Computed values

DFT (PBEsol) predicts that Nb3W2 in R-3m (remark: without LO-TO splitting) has an ω_max(Γ) of 241 1/cm.
DFT (PBEsol) gives Cu₂PbO₂ in No. 15 (remark: without LO-TO splitting) an ω_max(Γ) of 608 1/cm.
r2SCAN meta-GGA gives Ag₂HgSiS₃Te in No. 8 (remark: without LO-TO splitting) an ω_max(Γ) of 500 1/cm.
DFT (PBEsol) gives Ca₃As₂ (calcium arsenide) in No. 164 (remark: without LO-TO splitting) an ω_max(Γ) of 221 1/cm.
DFT (PBEsol) predicts that YFe₂SiP in No. 107 (remark: without LO-TO splitting) has an ω_max(Γ) of 434 1/cm.
HSE06+D3 predicts that CaAl₂S₄ (calcium thioaluminate) in No. 166 (+4.5% [11̄00]/[0001] shear strain) (remark: without LO-TO splitting) has an ω_max(Γ) of 602 1/cm.
r2SCAN+D3(BJ) gives Ca₂Al₂Se₅ in No. 164 (remark: without LO-TO splitting) an ω_max(Γ) of 475 1/cm.
HSE06 hybrid DFT predicts that Ir₃In in No. 221 (remark: without LO-TO splitting) has an ω_max(Γ) of 206 1/cm.
r2SCAN meta-GGA gives InGa₃PSb₃ in No. 156 (ε = +2% along [0001], all other strain components zero) (remark: without LO-TO splitting) an ω_max(Γ) of 327 1/cm.
DFT (PBEsol) predicts that Ti₄Ta₄SiGe₃ in No. 38 (biaxial ε_∥ = +1.2%, (100) plane) (remark: without LO-TO splitting) has an ω_max(Γ) of 355 1/cm.
GFN1-xTB (tight binding) predicts that Ga₂AlAs₃ in No. 156 (remark: without LO-TO splitting) has an ω_max(Γ) of 344 1/cm.
DFT (PBEsol) gives VGe₂ (vanadium digermanide) in No. 139 (remark: without LO-TO splitting) an ω_max(Γ) of 245 1/cm.